DFT results

Compound; Symmetry; Functional; Lowest optical phonon at the zone centre (negative if imaginary) [cm⁻¹]
CdZn3Te4; P-43m, #215; GGA-PBEsol; 43.22